V_O near the a-Al2O3/a-InGaZn4O7 interface, d_int = 0.4 Å (in a-Al2O3, from interface #2) by TASK (remark: one site in one model; a metastable level in HSE06; the defect moves or rebonds away from this site; the same calculation in HSE06 missed its lab check) -> Fermi level above the amorphous InGaZn4O7 VBM at which charge states +1 and 0 have equal formation energy 1.53 eV